Q: What does HSE06 give for ScMnFe2C (P4/mmm)?
A: The DOS near EF (about ±0.4 eV) is 0.321 states/eV per atom, the spin polarization around the Fermi energy is -31.05 % and the largest atomic spin magnetic moment is 3.592 Bohr magnetons.